crystal  symmetry  method  remark  result  experimental value
Nd3GaO6  #36  hybrid DFT (HSE06)  4f levels left out  theoretical minimum direct band gap 5.45 eV  -
TaNbNiRh  #99  DFT (r2SCAN)  -  density of states at the Fermi level 0.52 per eV per atom  -
RbNaCd3S4  #8  r²SCAN+rVV10  -  cell volume per atom 26.3 Å³ per atom  -
FeRhGa2  P4/mmm  DFT (r2SCAN)  -  interband ε2 at 3 eV 14; interband ε2 at 5 eV 8.9  -
Hf2TiC3  #62  DFT (r2SCAN)  -  volume-normalised absorption cross-section of a small spherical particle in water over 400–700 nm 14 μm²/μm³; volume-normalised absorption cross-section of a small spherical particle in water over 700–1350 nm 6.5 μm²/μm³  -
Pd2PtSn4  C2/m  DFT (r2SCAN)  -  interband ε2 at 0.5 eV 65; interband ε2 at 0.75 eV 58; interband ε2 at 1 eV 43; interband ε2 at 1.25 eV 32; interband ε2 at 1.5 eV 26; interband ε2 at 2 eV 20  -
Ir2ZrSn  #194  DFT (r2SCAN)  -  average volume of zirconium atoms by Bader partitioning 13.3 Å3; average volume of iridium atoms by Bader partitioning 21.4 Å3; average volume of tin atoms by Bader partitioning 16.8 Å3  -
Ba4RhAu  #14  DFT (r2SCAN)  -  EFG tensor eigenvalue Vzz for Rh 1.96 ×10²¹ V/m²; EFG asymmetry parameter η at the Rh site 0.60  -
MnPd6Al  P4/mmm  DFT (r2SCAN)  -  elastic modulus c11 204 GPa; elastic modulus c12 151 GPa; elastic modulus c13 156 GPa; elastic modulus c33 204 GPa; elastic modulus c44 84.4 GPa; elastic modulus c66 79.9 GPa  -
YOF  Fddd  DFT (r2SCAN)  -  modulus of elasticity in shear 59.0 GPa; Young's modulus 154 GPa; negative ratio of transverse to axial strain 0.31; D_calc 4.77 g/cm3; modulus of hydrostatic compression 133 GPa; universal elastic anisotropy index 0.35  YOF (rhombohedral, R-3m): density = 5.23 g/cm³ (powder, X-ray density, X-ray diffraction)
ZrFeCoP2  #119  DFT (r2SCAN)  -  Bader partial charge averaged over Zr sites 1.72 e; Bader partial charge averaged over Fe sites 0.09 e; Bader partial charge averaged over Co sites -0.10 e; Bader partial charge averaged over P sites -0.85 e  -
Cs2Cu3VF12  #12  r²SCAN+U  -  n-type DOS effective mass 4.3 m0; Nc at 300 K 2.2e+20 cm^-3; ΔE to next CB (same spin) 0.07 eV; energy offset to the CBM of the other spin channel 0.48 eV; hole eff. mass 16 m0; density of states effective mass of holes 9.1 m0  -
Zr4Cu  #87  DFT (r2SCAN)  -  density of states at the Fermi level 1.11 per eV per atom  -
Ca2SiSe4  #40  r²SCAN+rVV10 shifted to the HSE06 gap  -  optical absorption edge at 1 μm⁻¹ (direct transitions only) 3.82 eV; theoretical onset–gap separation (E_onset − E_gap) 0.59 eV; optical absorption edge at 10 μm⁻¹ (direct transitions only) 4.07 eV; direct absorption coefficient at 589 nm 0.00 per μm; ideal solar cell efficiency for a 0.5 μm thick absorber with direct absorption only 0.3 %  -
Ba2MgAl2Sb4  #12  r²SCAN+rVV10  -  elastic modulus c44 22.5 GPa; elastic modulus c55 22.9 GPa; elastic modulus c66 17.6 GPa; elastic modulus c15 -1.9 GPa; elastic modulus c25 0.8 GPa; elastic modulus c35 1.8 GPa  -
BaSrNI  R-3m  r²SCAN+rVV10  -  n-type DOS effective mass 1.3 m0; Nc at 300 K 3.8e+19 cm^-3; E_CB2 − E_CB1 0.25 eV; hole eff. mass 5.8 m0; density of states effective mass of holes 9.8 m0; effective density of states for holes at T = 300 K 7.7e+20 cm^-3  -
KPdF4  #63  r²SCAN shifted to the HSE06 gap  -  long-wavelength refractive index 2.13; high-frequency dielectric constant 4.53; refractive index at 589 nm 2.73; optical birefringence (λ → ∞) 0.913; birefringence at 589 nm 1.950; optical absorption edge at 1 μm⁻¹ (direct transitions only) 2.46 eV  -
K2BaYF8  #119  DFT (r2SCAN)  -  saturation magnetization 0.055 T; Fermi-level spin polarization -100 %  -
Ti5VAu2  #115  DFT (r2SCAN)  -  modulus of elasticity in shear 79.1 GPa; Young's modulus 201 GPa; negative ratio of transverse to axial strain 0.27; D_calc 8.78 g/cm3; modulus of hydrostatic compression 144 GPa; universal elastic anisotropy index 0.07  -
La9In2Ga  #123  DFT (r2SCAN)  -  average volume of lanthanum atoms by Bader partitioning 29.6 Å3; average volume of indium atoms by Bader partitioning 40.5 Å3; average volume of gallium atoms by Bader partitioning 35.5 Å3  -
CaAgF6  #2  DFT (r2SCAN)  -  Ag 4d PDOS per atom integrated over occupied states 8.6; mean energy of the filled silver 4d states measured from the valence band edge -4.69 eV; F 2p PDOS per atom integrated over occupied states 5.6; mean energy of the filled fluorine 2p states measured from the valence band edge -2.37 eV  -
KZn(HSO4)(SO4)·2H2O  #1  DFT (r2SCAN)  -  electron effective mass 0.54 m0  -
Ca3Ag3Ga  #12  DFT (r2SCAN)  -  plasma energy ħω_p 3.33 eV; square root of the mean-square Fermi velocity 4.14 ×10⁵ m/s; resistivity–mean free path product (ρλ) 20.2 ×10⁻¹⁶ Ω m²; minimum plasma energy ħω_p 2.25 eV; Drude plasma energy (maximum over directions) 4.04 eV; product of bulk resistivity and mean free path (ρ0λ) along the optimal axis 14.1 ×10⁻¹⁶ Ω m²  -
ZnGe2P  #25  DFT (r2SCAN)  -  average volume of zinc atoms by Bader partitioning 16.4 Å3; average volume of germanium atoms by Bader partitioning 21.8 Å3; average volume of phosphorus atoms by Bader partitioning 24.0 Å3  -